Simulation summary

Compound; Space group; System; Functional; Result
CoNiPS₃; Pmn2₁; double counting: following, kelvin: 600; PBEsol+DMFT at 600 K, paramagnetic; "paramagnetic bandgap Eg calculated with DMFT 0.0 eV; DMFT mass enhancement 1/Z 1.7; DMFT Sommerfeld coefficient per mole of formula units 15.2 mJ/(mol K²); largest long-time local moment (z component, paramagnetic DMFT) 0.5 Bohr magnetons; highest DMFT-calculated instantaneous local moment along the quantization axis 1.31 Bohr magnetons"
Co₃OF₄; Cmcm; double counting: following, kelvin: 600; PBEsol+DMFT at 600 K, paramagnetic; "paramagnetic bandgap Eg calculated with DMFT 5.0 eV; largest long-time local moment (z component, paramagnetic DMFT) 2.9 Bohr magnetons; highest DMFT-calculated instantaneous local moment along the quantization axis 2.94 Bohr magnetons"